Computed values

* LaAl3O6 (C2/c), interstitial H: the study of a defect (r2SCAN, against HSE06's band edges) defect's formation energy in mid-gap, under the growth that favours it 0.32 eV
* Ag2ZnSiO4 (Pc): G0W0 from r2SCAN (with r2SCAN's spin-orbit coupling added) theoretical least direct gap by G0W0 with spin-orbit coupling 2.70 eV, theoretical excess of the least direct gap over the band gap by G0W0 with spin-orbit coupling 0.13 eV
* (101) TiRuGe surface (Ima2): r2SCAN meta-GGA surface energy 1.88 J/m2
* HfZrMo4 (F-43m), (311) surface: r2SCAN meta-GGA (remark: on the first side of (311), next to Hf, Mo and Zr) energy of H2's fragments side by side in r2SCAN -1.82 eV
* Rb2BaOsO6 (R-3): r2SCAN meta-GGA formation energy -1.79 eV/atom
* Ni2HfSb (P6_3/mmc): r2SCAN+rVV10 density 11.27 g/cm³, energy above competing phases 32 meV/atom, cohesive energy 5.39 eV/atom, states at Fermi level 0.66 per eV per atom
* V2FeGe (Ama2), (101) surface: r2SCAN meta-GGA surface energy 2.14 J/m2
* Sc5Si6 (Cmmm): r2SCAN meta-GGA volume 17.8 Å³/atom